Calculated properties

a substrate-free Hf$_{0.5}$Zr$_{0.5}$O$_2$ film 2 cation layers thick, cut parallel to the (110) plane of the tetragonal P42/nmc crystal (indexed on a 3.6 × 3.6 × 5.2 Å cell, Hf and Zr in alternate planes, with 2 × (O replaced by 2 F) on each face per 26 Å² cell) was studied in r2SCAN+rVV10 (remark: not checked against measurements; the film left that phase as it relaxed, and what it became depends on the search), where its surface relaxation of the metal-layer spacing d_1,2 compared with the bulk crystal (first layer outermost, mean of both surfaces) equals 11.3 %.